SiH₃CH₃ on Si-terminated HfSi(210) (b < c < a setting) | rev-vdW-DF2 | shortest bond from adsorbate Si to surface Hf: 2.85 Å | shortest bond from adsorbate H to surface Hf: 1.98 Å | C-H bond length within the adsorbate: 1.10 Å | C-Si bond length within the adsorbate: 1.89 Å | longest Si-H bond length within the adsorbate: 1.66 Å
zirconium nitride (Fm3̄m), Al diffusing by the vacancy mechanism, at a Zr lattice site with a paired Zr vacancy, rich limits bounded by the pure elements or by spontaneously forming vacancies, no competing compounds included | RPBE on r²SCAN geometries (remark: the same calculation in r2SCAN missed its lab check; diffusion in real samples may be far faster) | activation energy of diffusion with equilibrium vacancies (Zr-rich): 5.39 eV | activation energy of diffusion with equilibrium vacancies (N-rich): 3.42 eV
an O vacancy in amorphous In-Ga-Zn oxide (In:Ga:Zn = 1:3:2), 168-atom sample no. 7, Fermi level at the conduction band minimum, against ½O2 | DD-PBE0 (remark: a learned potential made the glass; not checked against measurements) | formation energy at the most stable site (charge +2): 4.31 eV | formation energy at the most stable site (charge 0): 2.41 eV
substitutional Co at a lattice site 0.7 Å below the stepped Ir(211) surface | rev-vdW-DF2 (remark: this method missed its lab check on pure metals) | substitution energy (Co taken from ferromagnetic solid Co, Ir returned to solid Ir): 0.09 eV | segregation energy (from the like site 4.6 Å deep, negative if this site is favored): -0.13 eV
polar orthorhombic (Pca21) ZrO2 with Sn on 6.25% of the cation sites, stress-free, one quasi-random Zr30Sn2O64 cell, uniform polarization reversal through the tetragonal structure | DFT (PBEsol) (remark: the same calculation in r2SCAN+rVV10 missed its lab check; real films switch at far lower fields) | intrinsic coercive field from the path's steepest slope (forward): 9.6 MV/cm | intrinsic coercive field from the path's steepest slope (backward): 10.5 MV/cm
BiY₂O₂ (I4/mmm), after r2SCAN structural relaxation | r²SCAN + Boltzmann transport with a constant mean free path (remark: this method missed its lab check; may not be converged; so anisotropic that a polycrystal's value can lie far from the mean; numerically unsure, as it hardly conducts in one direction) | ordinary weak-field Hall coefficient at 295 K (negative if electron-like) (field along a): -4.16 ×10⁻¹⁰ m³/C | ordinary weak-field Hall coefficient at 295 K (negative if electron-like) (field along c): 0.008 ×10⁻¹⁰ m³/C | ordinary weak-field Hall coefficient at 295 K (negative if electron-like) (averaged over directions): -2.77 ×10⁻¹⁰ m³/C
gas-phase reaction Ir(Me-amd)(cod) + H2 → IrH(cod) + HMe-amd, Me-amd: N,N'-dimethylacetamidinato, cod: 1,5-cyclooctadiene | ωB97M-V//PBE0-D3(BJ) (remark: not checked against measurements) | reaction enthalpy at 298 K: 162.5 kJ/mol | Gibbs energy of reaction at 298 K and 1 bar: 142 kJ/mol | Gibbs energy of reaction at 500 K and 1 bar: 125 kJ/mol | Gibbs energy of reaction at 700 K and 1 bar: 108 kJ/mol
reaction Al(CH3)* → Al* + CH3* on Al-terminated θ-CuAl2(001) | RPBE//rev-vdW-DF2 | activation barrier from the adsorbed reactant: 0.45 eV
palladium silicide (P6̄2m), vacancies created by randomly removing Si atoms, concentration 17% on the silicon sublattice, 5.8 per 100 sites overall | LDA on PBEsol geometries (remark: many defects may have changed form on relaxing; a cell changed shape, which a film might not allow) | density of states at the Fermi level: 0.36 states/(eV atom)
Si-N bond breaking by H2O (aqueous, Si3N4 cluster model Si(NHSiH₃)₃-NH₂), associative pathway in pure water, 3 extra explicit H2O | DLPNO-CCSD(T)/CBS//B3LYP-D4 plus ωB97M-V/SMD solvation (remark: this method missed its lab check; ωB97M-V's Si-N barriers are far below those from measured etch rates) | Gibbs energy barrier at 25 °C (largest rise from the reactants or any minimum reached first): 97.3 kJ/mol | log10 of the Eyring rate per bond in s⁻¹ (25 °C, in pure water): -4.3
dissociative (e,2e) ionization of gas-phase AlH₃(CO) to CO⁺ and neutral AlH₃ | r²SCAN-D4//ωB97X-D3(BJ) (remark: not checked against measurements) | thermochemical threshold energy at 0 K: 14.40 eV
amorphous 4:2:3 indium-gallium-zinc oxide, O atom (bonded to 3 In and 1 Zn; 3.50 Å from the defect) at interstitial H (charge -1; as H on metal; nearest metals In at 1.8 Å, Zn at 2.3 Å, In at 2.8 Å, Zn at 3.0 Å and Zn at 3.1 Å) | DFT (r2SCAN) (remark: not checked against measurements; a learned potential made the glass; usually not the lowest form at this charge; without the cell's charged background, about 0.2 eV higher per unit of positive charge; with the core hole its sign may differ) | initial-state O 1s binding-energy shift (relative to its element's mean in the defect-free film): 0.45 eV | initial-state O 1s binding-energy shift (relative to the same atom without the defect): 0.16 eV
gallium nitride, defect pair of a Fe atom occupying a Ga lattice site and a N-site vacancy (FeGa–VN), charge +1, spin 5/2, about Cs symmetry, nucleus: Ga with 3 N at 1.93 to 1.94 Å, 3.21 Å from the atom with the most spin, mean of 2 alike | PBEsol on HSE06 geometries | quadrupole coupling eQVzz/h of ⁶⁹Ga: 48.0 MHz | net spin on the atom (in its Voronoi cell): 0.054 electrons
gas-phase dissociative electron attachment e⁻ + Zn(NEt2)2 → Zn(NEt2) + NEt2⁻ | ωB97M-V//ωB97X-D3(BJ) (remark: not checked against measurements) | thermochemical threshold energy at 0 K: 2.49 eV
alpha-quartz silica, defect pair of a Ge atom occupying a Si lattice site and a P atom occupying a Si lattice site (GeSi–PSi), charge +1, atom: P with 4 O at 1.53 to 1.54 Å, part of the defect | HSE06 ΔSCF on r²SCAN geometries (remark: such values missed their lab check, which had only other elements) | core-level P 2p binding-energy shift (relative to P on Si's site at charge +1): -0.15 eV
La₂C₂Cl (C2/c), crystal structure from r²SCAN, cell edges b, c, a in order of increasing length | HSE06 + Boltzmann transport with a constant mean free path (remark: not checked against measurements) | transverse orbital magnetoresistance Δρ/ρ (averaged over three axes, with field times mean free path at 100 T nm): 1.0 % | transverse orbital magnetoresistance Δρ/ρ (averaged over three axes, with field times mean free path at 1000 T nm): 38 % | longitudinal orbital magnetoresistance Δρ/ρ (averaged over three axes, with field times mean free path at 100 T nm): 1.4 % | longitudinal orbital magnetoresistance Δρ/ρ (averaged over three axes, with field times mean free path at 1000 T nm): 39 %